A neutral Sn-on-Ir antisite (site 1 of 3) in La2Ir4Sn3Ge [P-4m2] (30-atom cell, from the pure elements) was studied in r2SCAN, where its formation energy equals 1.32 eV.

Within MACE-MPA-0 (machine-learned potential), the point defect V_Y^0 in In2ScYN4 [Cmmm] (32-atom cell, from the pure elements) is found to have a formation energy of 6.55 eV.

The point defect P_Ga^0 (site 2 of 3) in Ga3InP3As [R3m] (32-atom cell, from the pure elements) was studied in r2SCAN (remark: doubtful), where its formation energy equals 2.82 eV.

The point defect Zr_Nb^0 in Al2NbZr3C2 [P3m1] (32-atom cell, from the pure elements) was studied in HSE06 (remark: doubtful: it includes the strain energy of another functional's geometry), where its formation energy equals -0.41 eV.